r²SCAN run on Sr3Ir7Zn2 (R-3m) finished: minimum Ir–Zn interatomic distance = 2.59 Å, minimum Ir–Ir interatomic distance = 2.67 Å, minimum Sr–Ir interatomic distance = 3.11 Å, minimum Sr–Zn interatomic distance = 3.15 Å
r²SCAN run on Ca2BiTaO6 (Cmc2_1) finished: minimum Ta–O interatomic distance = 1.84 Å, minimum Bi–O interatomic distance = 2.22 Å, minimum Ca–O interatomic distance = 2.32 Å
r2SCAN+U run on RbNp3O9 (P1) finished: minimum Np–O interatomic distance = 1.91 Å, minimum Rb–O interatomic distance = 3.10 Å
r²SCAN run on ZrCoGa2 (Cmcm) finished: minimum Co–Ga interatomic distance = 2.42 Å, minimum Zr–Co interatomic distance = 2.67 Å